Si6Ge5C [Cm, No. 8], +5.4% shear deformation between [001] and [010] by LDA (remark: doubtful: the gap is so narrow that the bands may be crossed or inverted) -> calculated bandgap 0.02 eV
ZrTaHf2N4 [R-3m, No. 166], in the unit cell of ZrTaNb2N4 by PBEsol -> calculated bandgap 0.00 eV